Simulation summary

Q: What does r²SCAN give for beta-Cu2V2O7 (C2/c)?
A: The vibrational entropy (50 K) is 19 J/(mol K), the vibrational entropy (200 K) is 152 J/(mol K) and the vibrational entropy (600 K) is 385 J/(mol K).

Q: What does r²SCAN+U give for triclinic V2OF5 (P1)?
A: The vibrational entropy (50 K) is 8.0 J/(mol K).